Calculated properties

At the DFT (r2SCAN) level, a single O vacancy near where HfO$_2$ meets the Ga-terminated (001) face of GaAs (5.7 Å into the amorphous HfO2 from interface 2, the lower cation-terminated (001) face of GaAs against HfO2, at a site bonded to 3 Hf) (remark: one site in one model; one charge is only metastable; not converged with the cell's size; the same calculation in HSE06 missed its lab check) shows an ε(+1/0) − E$_{VBM}$, GaAs of 2.65 eV.

At the r2SCAN-D4/SMD//B3LYP-D4 with 12 explicit outer waters level, the acid dissociation [Pb(HSO$_4$)(H$_2$O)$_6$]⁺ ⇌ [Pb(SO$_4$)(H$_2$O)$_3$] + 3 H$_2$O + H⁺ in water (ligand, in any protonation state: sulfate) (remark: the same calculation in ωB97M-V/SMD missed its lab check; the method's mean absolute error on like measurements is 2.6 log units) shows an acidity constant pK_a at 25 °C of -0.5.

At the r2SCAN+rVV10 level, the reaction O-H* + Si2Cl6 + NMe3 → O-Si(SiCl3)Cl2* + NMe3·HCl (first ligand exchange; SiCl3 = trichlorosilyl) on α-cristobalite SiO2(101) with 4.9 single silanols per nm² (1.63 nm² cell) shows a zero-point correction to the co-adsorption energy of both molecules before reaction of 0.00 eV.

According to hybrid DFT (HSE06), a •N≡Ga3 dangling bond with an added F, near the interface of SiO$_2$ on polar-face GaN (1.1 Å into the GaN from interface 2, the N face, (000-1), of GaN against SiO2) (remark: one site in one model; a lower structure may be missing; the passivant doesn't stay bonded at the defect; the defect moves or rebonds away from this site; this method missed its lab check) has an ε(-1/-2) − E$_{VBM}$, GaN of 2.28 eV.

At the r2SCAN ΔSCF on r2SCAN+rVV10 geometries level, a surface O atom (bonded to Hf, and to Co of the adsorbate; accepting an H bond from O; 0.1 Å below the adsorbate-free surface's top heavy atom) beside the adsorbed product of the step O-H* + CoCp2 → O-Co(C5H5)* + CpH on hydroxylated monoclinic HfO2(-111), with 2.3 terminal OH and 2.3 bridging OH per nm² (coverage 0.76 per nm²) (remark: its lab check passed, but had no case like this; the product may have lower forms; less sure, as electrons probably drifted into a level that the hole pulls down) shows an O 1s BE (vs. E$_{vac}$ of the adsorbate-free surface, one-point calibration to experiment) of 534.06 eV, an E$_B$(O 1s) − E$_B$(substrate O 1s) of -1.14 eV and a final-state relaxation term in BE(O 1s) − BE(substrate O 1s) of -0.22 eV.

At the PBEsol (partly with r2SCAN force constants) + T-matrix and Boltzmann transport level, Au in an interstitial position (Au$_\text{i}$) in ZB gallium arsenide (charge +1, no free-carrier scattering, 1e20 defects/cm³) (remark: the same calculation in r2SCAN missed its lab check on dopants that give free carriers; the defect's scattering is probably a little low; rough, as an atom is too loosely held to be harmonic) shows an average phonon-defect scattering rate at 0.5 THz due to force-constant changes only of 0.070 ns⁻¹, an average phonon-defect scattering rate at 1 THz due to force-constant changes only of 1.9 ns⁻¹, an average phonon-defect scattering rate at 1.5 THz due to force-constant changes only of 73 ns⁻¹, an average phonon-defect scattering rate at 2 THz due to force-constant changes only of 84 ns⁻¹, an average phonon-defect scattering rate at 3 THz due to force-constant changes only of 77 ns⁻¹ and an average phonon-defect scattering rate at 4 THz due to force-constant changes only of 120 ns⁻¹.

At the HSE06 on r2SCAN geometries level, an O atom (bonded to 3 In and 1 Zn; 3.56 Å from the defect) at interstitial H (charge -1; as a hydroxyl; nearest metals In at 2.5 Å, Zn at 2.6 Å, In at 2.7 Å, In at 2.7 Å and Zn at 2.8 Å) in amorphous InGaZnO_x (In/Ga/Zn molar ratio 1/2/1) (remark: such values missed their lab check; a learned potential made the glass; it may ionize in a larger cell; metals trap two of the electrons, and in HSE06 such forms are almost never as stable as charge +1; includes a lasting rearrangement of the glass) shows a ¹⁷O QCC (C_Q) of 3.69 MHz.

At the DFT (r2SCAN) level, the Zr–N complex (Zr$_\text{In}$–N$_\text{O}$) in bixbyite indium oxide (charge 0, C1 symmetry, local vibrational mode: the only one) (remark: its lab check passed, but had no case like this) shows a harmonic wavenumber shift Δν for ¹⁵N-for-¹⁴N substitution at the defect's nitrogen atom of -16.7 1/cm.

According to transition-state theory with Eckart tunneling on ωB97M-V//ωB97X-D3(BJ), the gas-phase protolysis Ru(Me-amd)2(CO)2 + N2H4 → Ru(Me-amd)(NH2NH)(CO)2 + HMe-amd (HMe-amd: N,N'-dimethylacetamidine, Me-amd: N,N'-dimethylacetamidinate) (remark: this method missed its lab check on rates; overstated, as the saddle lies below the reactants) has a log10 rate constant (cm3 molecule-1 s-1, 100 °C, high-P limit) of -16.5, a log10 rate constant (cm3 molecule-1 s-1, 200 °C, high-P limit) of -14.7, a log10 rate constant (cm3 molecule-1 s-1, 300 °C, high-P limit) of -14.1 and a log10 rate constant (cm3 molecule-1 s-1, 400 °C, high-P limit) of -14.1.

According to DFT (r2SCAN), a Zn atom (bonded to 4 O; to 3 O without the defect; 3.93 Å from the defect) at an O vacancy holding one H (charge +1; as H on metal; the missing O was bonded to 2 Ga and 1 Zn; nearest metals Ga at 1.7 Å, Zn at 3.0 Å, Ga at 3.0 Å, Ga at 3.2 Å and Ga at 3.5 Å) in amorphous gallium zinc oxide with an atomic Ga:Zn ratio of 2:1 (remark: such values missed their lab check; a learned potential made the glass; includes a lasting rearrangement of the glass) has a ⁶⁷Zn C_Q of 40.9 MHz and a η$_Q$ of 0.23.

At the r2SCAN+rVV10 level, HBr adsorbed on hydroxylated tetragonal SrTiO3(001), SrO-ended, with 3.3 OH that bridge two Sr and 3.3 lattice OH per nm² (coverage 0.83 per nm², reacted: split into Br (on Sr) and H (on O), 1 Br-H bond opened) (remark: not checked against measurements; the real surface's reconstruction is left out; the surface is metastable, as it has a lower form; other products may be lower) shows an E$_{ads}$ for reactive adsorption from the gas phase (negative if exothermic) of -2.34 eV.

According to HSE06 on r2SCAN geometries, an O atom (bonded to 3 Ga; 2.07 Å from the defect) at an O vacancy (charge +2; the missing O was bonded to 3 Ga; nearest metals Ga at 1.7 Å, Ga at 2.0 Å, Ga at 2.8 Å, Ga at 3.3 Å and Ga at 3.3 Å) in amorphous form of Ga$_2$O$_3$ (remark: such values missed their lab check; a learned potential made the glass; includes a lasting rearrangement of the glass) has a ¹⁷O QCC (C_Q) of 6.57 MHz.

At the optB88-vdW//rev-vdW-DF2 level, HCHO* dissociation to HCO* + H* on CO/Ru(0001) with 9.8 CO species/nm² (1.02 nm² cell) (remark: the same calculation in rev-vdW-DF2 missed its lab check on clean surfaces' barriers; any barrier to entering the layer is left out) shows an apparent activation energy relative to the gas-phase reactant of -0.65 eV.

At the r2SCAN on r2SCAN+rVV10 geometries level, an Al atom (in C4H10Al; bonded to 2 C, and to 2 O of the surface) of reacted AlEt3 (split into C4H10Al (on Cu and O) and C2H5O (with O from the slab, with no bond to the surface)) on bare Cu$_2$O(111) surface (coverage 0.81 per nm²) (remark: another termination may be more stable; the surface is metastable, as it has a lower form; other products may be lower) shows a ground-state QTAIM charge of Al of 2.36 e, a net Bader charge of the core-ionized aluminum atom, core-hole charge included of 2.54 e and a Bader electrons gained by the adsorbate upon core-hole creation (overestimates the charge transfer) of 0.28.

According to DFT (r2SCAN), an O atom (bonded to 3 Ga; to 2 Ga and 1 Zn without the defect; 3.98 Å from the defect) at an O vacancy (charge +2; the missing O was bonded to 2 Ga and 1 Zn; nearest metals Zn at 1.6 Å, Ga at 2.2 Å, Ga at 2.6 Å, Zn at 3.2 Å and Ga at 3.3 Å) in amorphous gallium zinc oxide with an atomic Ga:Zn ratio of 1:1 (remark: such values missed their lab check; a learned potential made the glass; includes a lasting rearrangement of the glass) has a ¹⁷O QCC (C_Q) of 4.80 MHz and a η$_Q$ of 0.17.

At the LC-ωPBE-D3(BJ)/SMD//B3LYP-D4 level, the aqueous oxidation of the Si-Ge bond of Si(GeH3)2(OH)-GeH3 (a cluster model of SiGe) by H2O2 with HCl (3 further explicit waters, etchant at 1 mol/L, its parts already together, multistep oxidation) (remark: this method missed its lab check) shows a Gibbs free energy of association of the separated reactants into the reactant complex at 25 °C of 20.4 kJ/mol, a Gibbs free energy of the intermediate (adduct) relative to the separated reactants at 25 °C of 52.5 kJ/mol and a Gibbs free energy of the product complex relative to the separated reactants at 25 °C of -440.4 kJ/mol.

At the HSE06-D3(BJ)//r2SCAN+rVV10 with a CCSD(T) cluster correction level, the etch step (*Ge)GeH2Cl + H2O(g) → *GeH + GeH2Cl(OH)(g) (H2O breaking the last Ge-Ge back bond) on H-terminated Ge(111) (one H per surface Ge atom) (1.25 nm² cell) (remark: not checked against measurements) shows a ΔE$_{ads}$ prior to reaction (< 0 when bound) of -0.20 eV, a ΣE(isolated products) − ΣE(isolated reactants) of 0.51 eV, an energy of reaction from infinitely separated reactants to surface-bound products prior to desorption of 0.25 eV and a desorption energy of the gas-phase product of 0.26 eV.

At the r2SCAN with half a core hole level, an O atom (neighbours Ga at 1.95 Å (which has 6 O), Ga at 1.96 Å (5 O), In at 2.14 Å (6 O), Ga at 2.27 Å (5 O)) in amorphous indium gallium oxide with an atomic In:Ga ratio of 2:1 (defect-free, quenched sample 2, 1 eV broadening, energy scale calibrated to ZnO's measured peak) (remark: such values missed their lab check; a learned potential made the glass) shows an O K-edge absorption onset at a cross section of 0.25 Mb of 531.84 eV, a spectral centroid E$_c$ of the oxygen K-edge absorption in the range 528 to 548 eV of 539.23 eV, a photon energy of the 1st of 3 absorption maxima at the oxygen K edge of 533.1 eV, an absorption peak position E$_{peak}$ at the O K edge (peak 2 of 3) of 534.9 eV and an energy of the 3rd of 3 peaks in the O K-edge XAS spectrum of 540.7 eV.

At the DFT (r2SCAN) level, cleavage through a sheet of In on Si sites in the (001) plane of molybdenum disilicide (MoSi$_2$) in I4/mmm (C11b structure, 2.44 In per nm² or 1 per 4 primitive cells of the plane, neutral cell, cut between atomic planes 1.33 Å apart, with Si outermost on both sides) (remark: not checked against measurements) shows a rigid ΔW$_{sep}$ per In atom (doped minus pure crystal) of -1.65 eV, a theoretical cohesive strength for rigid-block separation of 29.9 GPa and a relative shift of the maximum traction from the pure-crystal value of -15.4 %.

According to ωB97M-V//ωB97X-D3(BJ), the homogeneous gas reaction in which Pt(CH$_3$)$_2$(CO) oxidatively adds CH$_3$OH to afford PtH(CH$_3$O)(CH$_3$)$_2$(CO) (remark: this method missed its lab check on activation energies) has an enthalpy of activation at 298 K (singlet pathway, from separated reactants) of 104.5 kJ/mol.

According to rev-vdW-DF2, the band of the wag of CH2 bonded to C and two Rh (one mode per cell) at the reacting site before the step Et* + H* → C2H6 (earlier: C2H6 dissociates at a bond to H) on bare (111)-oriented Rh (1.0 nm² cell) (remark: not checked against measurements) has an IR intensity per cell from the dynamic dipole normal to the surface of 2.9 km/mol.

At the ωB97M-V/SMD//B3LYP-D4 level, H$_2$PO$_4$⁻-mediated Si–N bond scission in the SiCN model cluster Si(CH$_2$SiH$_3$)(OH)$_2$-NHSiH$_3$ in water (3 further explicit waters, etchant at 1 mol/L, associative path) (remark: this method missed its lab check; ωB97M-V's Si-N barriers are far below those from measured etch rates) shows a gas-phase electronic contribution to ΔG‡ at 25 °C of 34.8 kJ/mol, a solvation contribution to the Gibbs free energy of activation (implicit solvent, 25 °C) of -37.5 kJ/mol, a zero-point correction to the Gibbs free energy barrier at 25 °C of 11.1 kJ/mol, a thermal correction to ΔH‡ at 25 °C (ZPE not included) of -2.3 kJ/mol and an entropic component of the activation free energy (−TΔS, 25 °C) of 57.3 kJ/mol.

At the LC-ωPBE-D3(BJ)/SMD//B3LYP-D4 with no outer waters and a literature proton hydration energy level, the half-cell reaction [Ni(NH$_3$)$_3$(H$_2$O)$_3$]³⁺(aq) + e⁻ ⇌ [Ni(NH$_3$)$_3$(H$_2$O)$_3$]²⁺(aq) (remark: the same calculation in ωB97M-V/SMD missed its lab check; the method's mean absolute error on like measurements is 0.44 V) shows a standard potential E° vs. SHE of 2.25 V.

According to ωB97M-V//ωB97X-D3(BJ), AlH(CH$_3$)$_2$ + CH$_3$C(O)OH → Al(CH$_3$C(O)O)(CH$_3$)$_2$ + H$_2$ (protonolysis, gas phase) has a transmission coefficient κ (Eckart tunneling, highest TS, 100 °C) of 1, a transmission coefficient κ (Eckart tunneling, highest TS, 200 °C) of 1, a transmission coefficient κ (Eckart tunneling, highest TS, 300 °C) of 1 and a transmission coefficient κ (Eckart tunneling, highest TS, 400 °C) of 1.

At the rev-vdW-DF2 level, an ordered monolayer of the phosphonic acid C10H6F17O3P (R-PO(OH)2 → RPO3H* + H*, R = 1H,1H,2H,2H-perfluorodecyl, H* on a surface anion) on bare AlN(10$\bar{1}$0) surface (3.24 molecules per nm², 1 per cell) (remark: this kind of calculation missed its lab check; such changes were mostly too negative; protons moved, so the layer isn't quite the equation's product) shows a coating-induced work function change Δφ from the vacuum level shift under flat-band conditions of 2.64 eV.

According to DFT (r2SCAN), an O atom (bonded to 1 Ga and 3 Zn at 1.86 to 2.16 Å) in amorphous In-Ga-Zn oxide (In:Ga:Zn = 2:1:3) (defect-free, quenched sample 6) (remark: such values missed their lab check; a learned potential made the glass; the sign means little, as η is near 1) has a ¹⁷O QCC (C_Q) of 3.54 MHz and a η$_Q$ of 0.99.

At the r2SCAN+rVV10 level, an unsupported ($\bar{1}$11) nanosheet comprising 6 cationic layers of m-ZrO$_2$ (P21/c) (with 2 H2O taken up on each face, doped with 2 La for Zr and 1 O vacancy per 44 Å² cell, dopants in the outermost cation layer) (remark: this method missed its lab check; includes a lasting rearrangement of the host) shows an energy change on moving La from the middle of the film to the given site (negative if favorable) of -1.087 eV per La.

According to r2SCAN+rVV10 on rescaled r2SCAN geometries, He trapped at a vacancy of Ta in Ta2N in P-31m (He next to 3 N) (remark: not checked against measurements) has a binding energy of interstitial helium to the vacancy excluding ZPE (positive for attraction) of 3.74 eV and an energy released when the vacancy captures an interstitial He atom (positive if exothermic, with r²SCAN zero-point correction) of 3.75 eV.

At the DFT (r2SCAN) level, In on Ga's site next to interstitial F in wurtzite GaN in P63mc (charge -1, Cs symmetry, local vibrational mode: the 5th highest of 7 found about its light atoms, in a phonon gap) (remark: its lab check passed, but had no case like this; further local modes may be missing) shows a harmonic vibrational frequency of 417 1/cm.

According to hybrid DFT (HSE06), a substitutional chlorine impurity (Cl_O) in an amorphous oxide of In and Ga in the atomic ratio 1:1 (mean over sites) (remark: a learned potential made the glass; not checked against measurements; the sites that gave a value needn't be typical) has a Fermi level, counted upwards from the conduction band minimum, at which the ion takes two electrons and parts into a neutral O vacancy and a distant ion (charge +1) of 0.67 eV.

At the RPBE on rescaled r2SCAN geometries level, the W-C pair (W on Mo's site and interstitial C) in molybdenum (Mo) in Im$\bar{3}$m (108-site supercell, 3.94 Å apart, sharing 1 host neighbour, C beside 6 Mo) (remark: not checked against measurements) shows an E$_{bind}$ (> 0 attractive, < 0 repulsive) of -0.030 eV.

According to DFT (r2SCAN), an O atom (bonded to 1 Ga and 2 Zn; 2.71 Å from the defect) at an O vacancy with one H 2.1 Å away (charge +1; as H on metal; the missing O was bonded to 3 Ga; the metals nearest to the vacant site are Ga at 1.9 Å, Ga at 2.2 Å, Ga at 2.4 Å, Zn at 2.6 Å and Zn at 2.7 Å) in amorphous gallium zinc oxide with an atomic Ga:Zn ratio of 1:2 (remark: not checked against measurements; a learned potential made the glass; without the cell's charged background, about 0.2 eV higher per unit of positive charge; with the core hole its sign may differ) has an initial-state ΔBE(O 1s) vs. the O mean in the defect-free film of -0.32 eV and an initial-state O 1s core-level shift (CLS) from the same atom's binding energy in the pristine structure of 0.17 eV.